DFT results

## Ba2NiRhGa6 (space group R-3m)
DFT-r2SCAN results
occupation n_5p per Ba atom: 5.9
mean energy of the filled barium 5p states measured from the Fermi level: -13.84 eV
occupation n_3d per Ni atom: 8.9
mean energy of the filled nickel 3d states measured from the Fermi level: -2.21 eV
occupation n_4d per Rh atom: 8.4
mean energy of the filled rhodium 4d states measured from the Fermi level: -3.01 eV

## hexagonal Al (space group P-62m)
DFT-r2SCAN results
occupation n_3p per Al atom: 2.0
mean energy of the filled aluminum 3p states measured from the Fermi level: -4.50 eV